DFT results

Ta substituting for Mo in V6WMo (Amm2) (1 in 4) was studied in DFT-PBEsol, where its near-Fermi-level density of states (DOS, window half-width ≈ 0.4 eV) equals 1.296 states/eV per atom.
Within SOGGA, a neutral silicon interstitial (Si$_\text{i}$) in RhSi$_{2}$ (Cmce, orthorhombic) (calculated in a cell of 48 atoms) is found to have a near-Fermi-level density of states (DOS, window half-width ≈ 0.4 eV) of 0.276 states/eV per atom.
A neutral phosphorus interstitial (P$_\text{i}$) in As$_{2}$BIn$_{2}$P (Imm2, orthorhombic) (calculated in a cell of 30 atoms) was studied in DFT-PBEsol, where its near-Fermi-level density of states (DOS, window half-width ≈ 0.4 eV) equals 0.137 states/eV per atom.
ScTi$_{3}$ (P6$_{3}$/mmc, hexagonal) was studied in DFT-r2SCAN, where its near-Fermi-level density of states (DOS, window half-width ≈ 0.4 eV) equals 1.127 states/eV per atom.
Within r2SCAN+SOC, FeHfP (Pnma, orthorhombic) is found to have a near-Fermi-level density of states (DOS, window half-width ≈ 0.4 eV) of 0.619 states/eV per atom.
C$_{8}$NbSi$_{4}$Zr$_{3}$ (Pm, monoclinic) was studied in DFT-HSE06, where its near-Fermi-level density of states (DOS, window half-width ≈ 0.4 eV) equals 0.179 states/eV per atom.
Within DFT-HSE06, CIn$_{2}$La$_{6}$ (Fm$\bar{3}$m, cubic) is found to have a near-Fermi-level density of states (DOS, window half-width ≈ 0.4 eV) of 0.769 states/eV per atom.
Mg$_{2}$Nb$_{3}$Zn (P4/mmm, tetragonal) was studied in DFT-PBEsol, where its near-Fermi-level density of states (DOS, window half-width ≈ 0.4 eV) equals 0.711 states/eV per atom.
Ga$_{6}$Pu (P4/nbm, tetragonal) was studied in DFT (LDA) (remark: not the ground state), where its near-Fermi-level density of states (DOS, window half-width ≈ 0.4 eV) equals 1.177 states/eV per atom, its degree of spin polarisation around E$_{F}$ equals 74.65 % and its maximum site-projected spin moment equals 4.977 μ_B.
A neutral C vacancy in TiMoCN (P3) (36-atom cell) was studied in optPBE-vdW, where its near-Fermi-level density of states (DOS, window half-width ≈ 0.4 eV) equals 0.414 states/eV per atom.
Within DFT-HSE06, a neutral Y-on-Ca antisite in CaYPd5Ge2 (P4/mmm) (36-atom cell) is found to have a near-Fermi-level density of states (DOS, window half-width ≈ 0.4 eV) of 0.366 states/eV per atom.
Within HSE03, MoPt3 (Pmmm) is found to have a near-Fermi-level density of states (DOS, window half-width ≈ 0.4 eV) of 0.592 states/eV per atom.
Within DFT (LDA), Lu substituting for Sc in Sc2Mn3Al (R-3m) (1 in 8) is found to have a near-Fermi-level density of states (DOS, window half-width ≈ 0.4 eV) of 1.058 states/eV per atom.
Within DFT-PBEsol, a neutral missing calcium atom (v$_\text{Ca}$) in AuBiCa (Cmc2$_{1}$, orthorhombic) (calculated in a cell of 24 atoms) (remark: doubtful: the average over energy may be far from the value at the Fermi level itself, and can even change the other way) is found to have a near-Fermi-level density of states (DOS, window half-width ≈ 0.4 eV) of 0.239 states/eV per atom.
Antimony at the magnesium position (Sb$_\text{Mg}$) in La$_{2}$MgMoO$_{6}$ (C2/m, monoclinic) (1 of 4 replaced) was studied in DFT-r2SCAN, where its near-Fermi-level density of states (DOS, window half-width ≈ 0.4 eV) equals 0.184 states/eV per atom, its degree of spin polarisation around E$_{F}$ equals 95.67 %, its total spin moment per cell equals 9 μ_B and its maximum site-projected spin moment equals 1.618 μ_B.
Calcium at the yttrium position (Ca$_\text{Y}$) (16-fold site) in Ga$_{8}$Ru$_{3}$Y$_{3}$ (C2/m, monoclinic) (1 of 6 replaced) was studied in DFT (LDA), where its near-Fermi-level density of states (DOS, window half-width ≈ 0.4 eV) equals 0.530 states/eV per atom.
Within SG4, indium at the titanium position (In$_\text{Ti}$) (next to 10 Pd and 4 Ti) in Pd$_{5}$Ti$_{3}$ (P4/mmm, tetragonal) (1 of 12 replaced) is found to have a near-Fermi-level density of states (DOS, window half-width ≈ 0.4 eV) of 0.814 states/eV per atom.
Antimony at the selenium position (Sb$_\text{Se}$) (site 4 of 8) in Hf$_{2}$Se$_{8}$TiZr (P1, triclinic) (1 of 16 replaced) was studied in rVV10 (remark: doubtful: it relaxed to a cell whose proportions differ from the given one's by over 8%), where its near-Fermi-level density of states (DOS, window half-width ≈ 0.4 eV) equals 0.329 states/eV per atom.
Silver at the indium position (Ag$_\text{In}$) (next to 4 Au, 3 Sb and 3 Sn) in Au$_{4}$In$_{3}$Sb$_{4}$Sn (Cm, monoclinic) (1 of 9 replaced) was studied in SOGGA11, where its near-Fermi-level density of states (DOS, window half-width ≈ 0.4 eV) equals 0.352 states/eV per atom.
Vanadium at the titanium position in Pd$_{2}$TiZn (I4/mmm, tetragonal) (1 of 8 replaced) was studied in DFT-HSE06 (remark: doubtful: the average over energy may be far from the value at the Fermi level itself, and can even change the other way), where its near-Fermi-level density of states (DOS, window half-width ≈ 0.4 eV) equals 0.197 states/eV per atom.
Within DFT-r2SCAN, Sr2Pd3AsP2 (Immm) is found to have a near-Fermi-level density of states (DOS, window half-width ≈ 0.4 eV) of 0.362 states/eV per atom.
Within rev-vdW-DF2, SeSn$_{2}$TaTe$_{7}$V (Pm, monoclinic) is found to have a near-Fermi-level density of states (DOS, window half-width ≈ 0.4 eV) of 0.546 states/eV per atom and a ΔE$_{mix}$ vs. P2/m VSn$_{2}$TaSe$_{8}$ and P2/m VSn$_{2}$TaTe$_{8}$ of 3.435 meV/atom.
Within DFT-HSE06, a neutral Sr vacancy in SrNiGe3 (I4mm) (25-atom cell) is found to have a near-Fermi-level density of states (DOS, window half-width ≈ 0.4 eV) of 0.303 states/eV per atom.
Within DFT-HSE06, Y7Pt2Se2 (Imm2) is found to have a near-Fermi-level density of states (DOS, window half-width ≈ 0.4 eV) of 0.584 states/eV per atom.
Copper at the nickel position (Cu$_\text{Ni}$) (next to 4 Fe, 4 Ni and 4 Pt) in Fe$_{2}$MnNi$_{5}$Pt$_{2}$ (P4/mmm, tetragonal) (10% Cu-doped) was studied in vdW-DF2, where its near-Fermi-level density of states (DOS, window half-width ≈ 0.4 eV) equals 1.285 states/eV per atom, its degree of spin polarisation around E$_{F}$ equals -12.65 %, its total spin moment per cell equals 15.93 μ_B and its maximum site-projected spin moment equals 2.589 μ_B.
Within r2SCAN+D3(BJ), C$_{7}$Hf$_{3}$NbTa$_{3}$ (P1, triclinic) is found to have a near-Fermi-level density of states (DOS, window half-width ≈ 0.4 eV) of 0.258 states/eV per atom.
CuSc$_{4}$Zr (P4/mmm, tetragonal) was studied in WC, where its near-Fermi-level density of states (DOS, window half-width ≈ 0.4 eV) equals 1.384 states/eV per atom.
Within GFN1-xTB (tight binding), Si6C (R3m) is found to have a near-Fermi-level density of states (DOS, window half-width ≈ 0.4 eV) of 0.096 states/eV per atom.
Within DFT-PBEsol, CoMo$_{5}$Ru$_{8}$ (Cm, monoclinic) is found to have a near-Fermi-level density of states (DOS, window half-width ≈ 0.4 eV) of 0.996 states/eV per atom.
A neutral missing zirconium atom (v$_\text{Zr}$) (site 2 of 2) in C$_{7}$Ta$_{4}$Zr$_{3}$ (P$\bar{1}$, triclinic) (calculated in a cell of 42 atoms) was studied in DFT-HSE06, where its near-Fermi-level density of states (DOS, window half-width ≈ 0.4 eV) equals 0.216 states/eV per atom.
Within HSEsol, copper at the platinum position (Cu$_\text{Pt}$) (site 1 of 3) in PdPtSi (Pm, monoclinic) (1 of 12 replaced) is found to have a near-Fermi-level density of states (DOS, window half-width ≈ 0.4 eV) of 0.141 states/eV per atom.
Within DFT-PBEsol, Ge substituting for Si in Al5Si (P31m) (1 in 12) is found to have a near-Fermi-level density of states (DOS, window half-width ≈ 0.4 eV) of 0.439 states/eV per atom.